Calculated properties

Calculations on the recoil ejection of N from the surface of AlN(10-10) with one F on each top Al and one H on each top N (0.93 nm² slab at 0 K, N launched along the outward normal from 2.47 Å below the top atom, 4 bonds to substrate Al) with DFT (r2SCAN) yield a mean N-Al bond length between it and the substrate before the kick of 1.88 angstrom, a Bader charge on the kicked N atom before the kick of -2.39 e and an avg. Bader charge (bonded Al neighbors, pre-kick) of 2.41 e.